Computed values

formula	case	theory	remark	result
the aqueous cleavage of the Ge-Si bond of Ge(OH)3-SiH3 (a cluster model of SiGe) by F⁻	3 further explicit waters, etchant at 1 mol/L, associative path	DLPNO-CCSD(T)/CBS//B3LYP-D4 plus ωB97M-V/SMD solvation	this method missed its lab check; ωB97M-V's barriers for Ge and SiGe are far above those from measured etch rates	ΔG‡ at 25 °C (maximum rise in G from the reactants or any prior minimum) 152.6 kJ mol⁻¹; log10 of the Eyring rate constant per bond (s⁻¹) at 25 °C and 1 M etchant -13.9
aqueous-phase HF attack on a GeH(GeH3)2–H cluster representing germanium with cleavage of the Ge–H bond	1 further explicit water, etchant at 1 mol/L, direct path with no adduct	r2SCAN-D4/SMD//B3LYP-D4	this method missed its lab check; ωB97M-V's barriers for Ge and SiGe are far above those from measured etch rates	ΔG‡ at 25 °C (maximum rise in G from the reactants or any prior minimum) 159.7 kJ mol⁻¹; log10 of the Eyring rate constant per bond (s⁻¹) at 25 °C and 1 M etchant -15.2
the aqueous cleavage of the Si-N bond of Si(NH2)3-NHSiF3 (a cluster model of silicon nitride) by water	3 further explicit waters, in pure water, an alternative to the lowest path found, associative path	r2SCAN-D4/SMD//B3LYP-D4	this method missed its lab check; ωB97M-V's Si-N barriers are far below those from measured etch rates	ΔG‡ at 25 °C (maximum rise in G from the reactants or any prior minimum) 91.6 kJ mol⁻¹
aqueous cleavage of the Al-O bond of Al(OH)2(H2O)-OSi(OH)3 (a cluster model of a silicate of Al) by oxalic acid	3 additional explicit water molecules, 1 M etchant, pathway in which the metal first binds the incoming group	LC-ωPBE-D3(BJ)/SMD//B3LYP-D4	this method missed its lab check; the metal has fewer neighbors than in many solids, so may react far more easily than its film; the metal may hold too few waters; ωB97M-V's barriers on metals are below measured ones; forms with a further bridge, which can be much lower, were left out	ΔG‡ at 25 °C (maximum rise in G from the reactants or any prior minimum) 57.2 kJ mol⁻¹; log10 of the Eyring rate constant per bond (s⁻¹) at 25 °C and 1 M etchant 2.8
F⁻-assisted hydrolysis of the Si–Ge bond in Si(GeH3)(OH)2-GeH3 (SiGe cluster model) in aqueous solution	extra explicit waters: 3, etchant: 1 M, mechanism: associative, path: alternative to the lowest found	LC-ωPBE-D3(BJ)/SMD//B3LYP-D4	this method missed its lab check; ωB97M-V's barriers for Ge and SiGe are far above those from measured etch rates	ΔG‡ at 25 °C (maximum rise in G from the reactants or any prior minimum) 76.1 kJ mol⁻¹
the aqueous cleavage of the Si-N bond of SiF3-N(SiH3)2 (a cluster model of silicon nitride) by water (helped by HF)	3 further explicit waters, etchant at 1 mol/L, associative path	ωB97M-V/SMD//B3LYP-D4	this method missed its lab check; a structure keeps a stray imaginary mode; ωB97M-V's Si-N barriers are far below those from measured etch rates	ΔG‡ at 25 °C (maximum rise in G from the reactants or any prior minimum) 71.0 kJ mol⁻¹; log10 of the Eyring rate constant per bond (s⁻¹) at 25 °C and 1 M etchant 0.4; log k2 (Eyring, per bond, k2 in M⁻¹ s⁻¹, 25 °C, infinite dilution) 6.0
cleavage of the Sc–O bond by aqueous F⁻ in the Sc(OH)2(H2O)-OSc(OH)2(H2O) cluster model of Sc2O3	3 additional explicit water molecules, 1 M etchant, pathway in which the metal first binds the incoming group	ωB97M-V/C-PCM//B3LYP-D4	this method missed its lab check; the metal has fewer neighbors than in many solids, so may react far more easily than its film; the metal may hold too few waters; ωB97M-V's barriers on metals are below measured ones; forms with a further bridge, which can be much lower, were left out	ΔG‡ at 25 °C (maximum rise in G from the reactants or any prior minimum) 54.1 kJ mol⁻¹; log10 of the Eyring rate constant per bond (s⁻¹) at 25 °C and 1 M etchant 3.3
hydrolysis of the Ge–Si bond in the SiGe cluster model GeH2(OH)-SiH3 by H2O in aqueous solution	alternative direct route with no adduct rather than the lowest route found, in neat water with 3 additional explicit waters	r2SCAN-D4/SMD//B3LYP-D4	this method missed its lab check; ωB97M-V's barriers for Ge and SiGe are far above those from measured etch rates	ΔG‡ at 25 °C (maximum rise in G from the reactants or any prior minimum) 163.7 kJ mol⁻¹
Ge–Ge bond cleavage in the SiGe cluster model GeH(GeH3)(SiH3)-GeH3 by F⁻ in aqueous solution	3 more waters included explicitly, 1 mol dm⁻³ etchant, proceeds directly with no adduct	LC-ωPBE-D3(BJ)/SMD//B3LYP-D4	this method missed its lab check; ωB97M-V's barriers for Ge and SiGe are far above those from measured etch rates	ΔG‡ at 25 °C (maximum rise in G from the reactants or any prior minimum) 178.3 kJ mol⁻¹; log10 of the Eyring rate constant per bond (s⁻¹) at 25 °C and 1 M etchant -18.4
cleavage of the Si–N bond by aqueous HF2⁻ in the Si(CH3)(OH)2-NHSiH3 cluster model of SiCN	associative pathway, 3 additional explicit waters, etchant concentration 1 mol/L	PBE0-D3(BJ)/SMD//B3LYP-D4	this method missed its lab check; ωB97M-V's Si-N barriers are far below those from measured etch rates	ΔG‡ at 25 °C (maximum rise in G from the reactants or any prior minimum) 68.4 kJ mol⁻¹; log10 of the Eyring rate constant per bond (s⁻¹) at 25 °C and 1 M etchant 0.8
hydrolysis of the Si–C bond of SiF3-CH3 (a low-k organosilicate cluster model) in aqueous solution	1 further explicit water, in pure water, associative path	ωB97M-V/SMD//B3LYP-D4	this method missed its lab check; a lower path may exist	ΔG‡ at 25 °C (maximum rise in G from the reactants or any prior minimum) 180.9 kJ mol⁻¹; lg(k/s⁻¹) per bond from Eyring theory in pure H2O at 25 °C -18.9
aqueous cleavage of the Sn-O bond of Sn(OH)3-OZn(OH)(H2O)2 (a cluster model of an oxide of In, Ga, Zn or Sn, such as IGZO or ITO) by H3PO4	3 additional explicit water molecules, 1 M etchant, pathway in which the metal first binds the incoming group	PBE0-D3(BJ)/SMD//B3LYP-D4	this method missed its lab check; the metal has fewer neighbors than in many solids, so may react far more easily than its film; the metal may hold too few waters; ωB97M-V's barriers on metals are below measured ones; forms with a further bridge, which can be much lower, were left out	ΔG‡ at 25 °C (maximum rise in G from the reactants or any prior on- or off-path minimum) 52.6 kJ mol⁻¹; log10 of the Eyring rate constant per bond (s⁻¹) at 25 °C and 1 M etchant 3.6
aqueous-phase H2O2 oxidation of the SiH2(OH)-SiH2F cluster model of Si at its Si-Si bond	explicit solvation by 3 extra waters, 1 molar etchant, oxidation in more than one elementary step	r2SCAN-D4/SMD//B3LYP-D4	this method missed its lab check	ΔG‡ at 25 °C (maximum rise in G from the reactants or any prior minimum) 23.8 kJ mol⁻¹; log10 of the Eyring rate constant per bond (s⁻¹) at 25 °C and 1 M etchant 8.6
the aqueous cleavage of the Si-O bond of Si(OH)3-OH by acid hydrolysis with H3O⁺	3 further explicit waters, etchant at 1 mol/L, associative path	ωB97M-V/C-PCM//B3LYP-D4	this method missed its lab check; probably too high, as the hydronium must stay beside the bond	ΔG‡ at 25 °C (maximum rise in G from the reactants or any prior minimum) 64.9 kJ mol⁻¹; log10 of the Eyring rate constant per bond (s⁻¹) at 25 °C and 1 M etchant 1.4
Si(SiH3)2F-SiH3 + HO2⁻ reaction in water (Si–Si bond oxidation, silicon cluster model)	explicit solvation by 3 extra waters, 1 molar etchant, oxidation in more than one elementary step	LC-ωPBE-D3(BJ)/SMD//B3LYP-D4	this method missed its lab check; rough, as its top isn't a saddle	ΔG‡ at 25 °C (maximum rise in G from the reactants or any prior on- or off-path minimum) 43.5 kJ mol⁻¹; log10 of the Eyring rate constant per bond (s⁻¹) at 25 °C and 1 M etchant 5.2
the aqueous cleavage of the Si-O bond of Si(OH)2F-OSi(OH)3 (a cluster model of SiO2) by water (helped by ethylenediamine)	3 further explicit waters, etchant at 1 mol/L, associative path	ωB97M-V/SMD//B3LYP-D4	this method missed its lab check	ΔG‡ at 25 °C (maximum rise in G from the reactants or any prior minimum) 37.4 kJ mol⁻¹; log10 of the Eyring rate constant per bond (s⁻¹) at 25 °C and 1 M etchant 6.2; log k2 (Eyring, per bond, k2 in M⁻¹ s⁻¹, 25 °C, infinite dilution) 9.1